r2SCAN+rVV10 predicts that Ba2CdS3(001) [Pnma] (remark: from the mean of two faces 1.1 eV apart) has an electron affinity χ from a semilocal functional of 2.45 eV and a semilocal IP of 5.01 eV.